Computed values

We ran HSE06+D3(BJ) on H4 I1 P1 [P4/nmm] and found that its calculated largest gap near E_F is 4.829 eV and its calculated occupied-unoccupied gap is 4.829 eV. When Br substituting for S in a sheet of P1 S1 Y1 Zn1 (on 1 of 8 sublattice sites) is calculated with LDA, the calculated largest gap near E_F is 0.776 eV and the calculated occupied-unoccupied gap is 0.000 eV. When P substituting for Se (6-fold site) in Ca6 Se8 Zr1 [I4/mmm] (on 1 of 16 sublattice sites) is calculated with MGGAC, the calculated largest gap near E_F is 2.104 eV and the calculated occupied-unoccupied gap is 0.000 eV. When Zn substituting for Fe in Fe1 La1 O6 Sn1 Sr1 [Pc] (on 1 of 4 sublattice sites) is calculated with HSE (remark: not the ground state), the calculated largest gap near E_F is 2.845 eV, the calculated occupied-unoccupied gap is 0.000 eV, the total magnetization of the cell is 14 μB and the largest atomic spin magnetic moment is 4.084 μB. When Se substituting for W (5-fold site) in α-La2W2O9 (on 1 of 4 sublattice sites) is calculated with DSH, the calculated largest gap near E_F is 6.153 eV and the calculated occupied-unoccupied gap is 6.153 eV. We ran PBEsol+D3(BJ) on Zn substituting for Ga (site 1 of 2) in SrGa4O7 [C2/c] (1 in 8) and found that its calculated largest gap near E_F is 2.393 eV and its calculated occupied-unoccupied gap is 0.000 eV. We ran r2SCAN+rVV10 on K2RuO2F4 [C2/m] and found that its calculated largest gap near E_F is 1.445 eV and its calculated occupied-unoccupied gap is 1.445 eV. When Fe substituting for Ni (site 1 of 2) in Cl2 Ni3 O10 Se4 [C2/m] (16.7% Fe-doped) is calculated with DSH (remark: not the ground state), the calculated largest gap near E_F is 5.046 eV, the calculated occupied-unoccupied gap is 5.046 eV, the total magnetization of the cell is 14 μB and the largest atomic spin magnetic moment is 3.717 μB. When P substituting for O (site 3 of 4) in Li6 Nb2 O7 [P-1] (14.3% P-doped) is calculated with HSE, the calculated largest gap near E_F is 1.383 eV and the calculated occupied-unoccupied gap is 0.000 eV. We ran LDA on Ga substituting for Pb (site 2 of 2) in Pb3O4 [Pbam] (1 in 12) and found that its calculated largest gap near E_F is 0.887 eV and its calculated occupied-unoccupied gap is 0.000 eV. Experiment gives undoped Pb3O4 (red lead, P42/mbc) a band gap of 2.14 eV. We ran AM05 on Ga substituting for Si in C2 Si1 Ti1 [P3m1] (on 1 of 9 sublattice sites) and found that its calculated largest gap near E_F is 1.051 eV and its calculated occupied-unoccupied gap is 0.000 eV. We ran GGA-PBEsol on a neutral Fe-on-Mn antisite defect in Cr3 Fe1 Mn2 O8 [R-3m] (supercell size: 28 atoms) and found that its calculated largest gap near E_F is 0.204 eV and its calculated occupied-unoccupied gap is 0.000 eV. When Al substituting for Ge in a sheet of germanium monoxide (12.5% Al-doped) is calculated with HSE, the calculated largest gap near E_F is 1.663 eV, the calculated occupied-unoccupied gap is 1.663 eV, the total magnetization of the cell is 1 μB and the largest atomic spin magnetic moment is 0.094 μB. We ran r²SCAN on stannite Cu2HgGeS4 [I-42m] and found that its calculated largest gap near E_F is 0.315 eV and its calculated occupied-unoccupied gap is 0.315 eV. Experimentally, Cu2HgGeS4 (high-temperature orthorhombic, Pmn21) has a band gap of 1.6 eV. We ran HISS on Co substituting for Ca in cubic CaSiO3 perovskite [Pm-3m] (1 in 7) (remark: doubtful: the cell's symmetry or starting geometry may have kept it from a lower structure) and found that its calculated largest gap near E_F is 5.182 eV and its calculated occupied-unoccupied gap is 5.182 eV. We ran GGA-PBEsol on a neutral vacancy on the O sublattice (site 1 of 3) in Cs3 O5 Re1 [Cmcm] (supercell size: 36 atoms) (remark: doubtful) and found that its calculated largest gap near E_F is 1.491 eV. When a neutral vacancy on the As sublattice in As2 Ba1 Mn1 O8 [C2/m] (supercell size: 36 atoms) is calculated with HSE (remark: not the ground state; doubtful), the calculated largest gap near E_F is 1.295 eV, the calculated occupied-unoccupied gap is 1.295 eV, the total magnetization of the cell is 8 μB and the largest atomic spin magnetic moment is 3.050 μB. We ran B3LYP on vanadium substituting for Zr in Se6 Ti1 Zr2 [P-3m1] (on 1 of 8 sublattice sites) (remark: doubtful: the k-mesh, or the interpolation on it, may be too coarse) and found that its calculated largest gap near E_F is 0.515 eV and its calculated occupied-unoccupied gap is 0.515 eV. When Bi1 K3 O4 [P-1] is calculated with DD-RSH-CAM, the calculated largest gap near E_F is 5.026 eV and the calculated occupied-unoccupied gap is 5.026 eV. When Al substituting for Cd (site 1 of 6) in MgCd6Te7 [R3m] (1 in 18) is calculated with HSE, the calculated largest gap near E_F is 1.222 eV and the calculated occupied-unoccupied gap is 0.000 eV. When a neutral vacancy on the As sublattice (site 4 of 5) in Al5 As5 Ga1 P1 [Pmm2] (supercell size: 24 atoms) is calculated with HSE, the calculated largest gap near E_F is 0.909 eV and the calculated occupied-unoccupied gap is 0.000 eV. When Cl6 Cu2 In1 Tl1 [R-3] is calculated with GGA-PBEsol, the calculated largest gap near E_F is 1.193 eV and the calculated occupied-unoccupied gap is 1.193 eV. We ran DD-RSH-CAM on a neutral At interstitial in La2Cl5At [Pm] (32-atom cell) and found that its calculated largest gap near E_F is 2.591 eV, its calculated occupied-unoccupied gap is 2.591 eV, its total magnetization of the cell is 1 μB and its largest atomic spin magnetic moment is 0.725 μB. When Al substituting for Zn (site 4 of 4) in ordered Cd0.5Zn0.5Se0.875Te0.125 [Pm] (on 1 of 8 sublattice sites) is calculated with HSE, the calculated largest gap near E_F is 1.292 eV and the calculated occupied-unoccupied gap is 0.000 eV. We ran HISS on Cd1 Cl6 Na2 Pb1 [R3] and found that its calculated largest gap near E_F is 4.999 eV and its calculated occupied-unoccupied gap is 4.999 eV. When Se substituting for As in a sheet of As1 P3 (on 1 of 12 sublattice sites) is calculated with r²SCAN, the calculated largest gap near E_F is 1.004 eV and the calculated occupied-unoccupied gap is 1.004 eV. We ran HSE on a neutral vacancy on the Al sublattice (site 3 of 3) in ordered Ga0.5Al0.5As [Pm] (supercell size: 48 atoms) and found that its calculated largest gap near E_F is 1.643 eV and its calculated occupied-unoccupied gap is 0.000 eV. We ran r2SCAN+D3(BJ) on a neutral P-on-Ga antisite defect (site 2 of 6) in As2 Ga3 P1 [P3m1] (supercell size: 36 atoms) and found that its calculated largest gap near E_F is 0.244 eV and its calculated occupied-unoccupied gap is 0.244 eV. When a neutral vacancy on the Zn sublattice (site 2 of 5) in Mg1 O6 Zn5 [Pm] (supercell size: 24 atoms) is calculated with AM05, the calculated largest gap near E_F is 1.276 eV and the calculated occupied-unoccupied gap is 0.000 eV. When ordered Sr0.5Ca0.5TiN2 [P4mm] is calculated with TPSS, the calculated largest gap near E_F is 0.885 eV and the calculated occupied-unoccupied gap is 0.885 eV. When a nanosheet of F12 Mn1 Ta2 is calculated with HSEsol, the calculated largest gap near E_F is 5.423 eV, the calculated occupied-unoccupied gap is 5.423 eV and the largest atomic spin magnetic moment is 4.656 μB. We ran HSE on a neutral O vacancy (next to 2 Al and 1 Fe) in FeAlO4 [I41md] (36-atom cell) (remark: not the ground state) and found that its calculated largest gap near E_F is 0.476 eV, its calculated occupied-unoccupied gap is 0.476 eV, its total magnetization of the cell is 18 μB and its largest atomic spin magnetic moment is 3.190 μB.